{"formula": "HfPtPdCu", "sg": "I-4m2, No. 119", "case": "biaxially strained by +2.4% in the (001) plane", "xc": "r²SCAN", "lowest optical phonon at the zone centre (negative if imaginary) [cm⁻¹]": 118.4}
{"formula": "Cu3AsSe4", "sg": "P-43m, No. 215", "case": "at p = 1 GPa", "xc": "GGA-PBEsol", "lowest optical phonon at the zone centre (negative if imaginary) [cm⁻¹]": 57.48}